* CNbSiW in R3m: LDA density of states within about 0.2 eV of the Fermi level 0.788 states/eV per atom, mean Fermi velocity 3.855 10⁵ m/s
* HfSSe in P3m1, P3m1 order with 50% unlike pairs: PBE+D3(BJ) lattice constant a 3.657 Å, lattice constant c 23.70 Å, density 7.007 g/cm³, mean distance to the nearest neighbour 2.579 Å